Calculated properties

compound; symmetry; theory; remark; mixing energy relative to GeSi2N4 and GeHf2N4 in the Pm structure [meV/atom]
Ge2Hf3SiN8; Pm; PBEsol; doubtful: the cell and its end members may not have kept one structure; 31.22